Simulation summary

compound; symmetry; system; functional; remark; result
calciotantite (CaTa4O11); -; Ti-for-Ta substitution; the study of a defect (r2SCAN, against HSE06's band edges); -; defect's formation energy in mid-gap, under the growth that favours it 0.43 eV
LaYO3; Ibca; (101) surface; DFT (r2SCAN); -; surface energy 1.07 J/m2
La4Bi2O; I4mm; no spin; r2SCAN+rVV10; -; formation energy -1.62 eV/atom
NiZr2S4; Cm; -; DFT (r2SCAN); -; "shear modulus 45 GPa; Young's modulus 113 GPa"
Li18AuTa17O36; P3m1; -; DFT (r2SCAN); -; "shear modulus 95 GPa; Young's modulus 239 GPa"
thortveitite (Sc2Si2O7); C2/m; -; hybrid DFT (HSE06); -; theoretical band gap 6.39 eV
AuIn32As7P24; Cmm2; (100) surface plane; r2SCAN+rVV10; -; surface energy 0.79 J/m2
Ta7Nb8PbC16; P-1; -; DFT (r2SCAN); -; net magnetic moment 0.00 μB/atom
TaPdGa; P63/mmc; no spin; DFT (r2SCAN); -; volume 15.6 Å³/atom
orthorhombic AgInS2; -; vanadium-for-In substitution; r2SCAN, against HSE06's band edges; -; "defect's donor level, below the conduction-band bottom 0.93 eV; defect's deepest level, from the nearer band edge 0.67 eV"
Ba2Y(BO3)2Cl; P21/m; -; hybrid DFT (HSE06); -; theoretical band gap 5.81 eV
K2PdSe2; Immm; -; hybrid DFT (HSE06); -; "theoretical least direct gap 2.35 eV; theoretical band gap with spin-orbit coupling 1.63 eV"
YIrZn2; Cmcm; -; DFT (r2SCAN); -; "density 9.52 g/cm³; energy above competing phases 58 meV/atom; cohesive energy 4.11 eV/atom; states at Fermi level 0.52 per eV per atom"
CaSiO3; P21/c; -; DD-r2SCANH; -; excess of the least direct gap over the band gap by DD-r2SCANH 0.02 eV
Hf6CN5; C2/m; dilute Pb impurity; DFT (r2SCAN); -; "heat of solution of Pb 5.16 eV; heat of solution of Pb at saturation 5.16 eV; change of volume by one atom of Pb 10.4 Å³"
Ga2TeS2; I41md; -; DD-RSH-CAM with spin-orbit coupling; -; theoretical excess of the least direct gap over the band gap by DD-RSH-CAM 0.07 eV
Nb5Pd4P4; I4/m; -; DFT (r2SCAN); -; formation energy -0.82 eV/atom
Zr6CoAl2; P-62m; (11-20) surface; DFT (r2SCAN); -; surface energy 1.72 J/m2
Zr5Te4; I4/m; -; r2SCAN+rVV10; -; "shear modulus 37 GPa; Young's modulus 95 GPa"
Ag16Ga16Te7SeS24; C2; -; r2SCANh; -; net magnetic moment 0.00 μB/atom
BaCu2In5; Immm; (103) surface; DFT (r2SCAN); on (103), C next to Cu, O to Ba and In; energy of CO2's fragments side by side in r2SCAN -0.38 eV
Cd3BeS4; I-42m; -; DFT (r2SCAN); -; volume 22.1 Å³/atom
CaSb2F8; C2/m; -; hybrid DFT (HSE06); -; theoretical band gap 5.82 eV
YMnSi; P4/nmm; -; DFT-PBEsol; the magnetic order is undecided; net magnetic moment 0.61 μB/atom